Simulation summary

Calculations on Ta2Si (I4/mcm) with PBEsol yield an energy of formation of -0.60 eV per atom. In experiments on it, the formation enthalpy is -127 kJ/mol (298 K). Calculations on monoclinic ordered Bi<sub>2</sub>Sb<sub>2</sub>Te<sub>1.5</sub>Se<sub>1.5</sub> (Cm) with LDA yield an energy of formation of -0.15 eV per atom.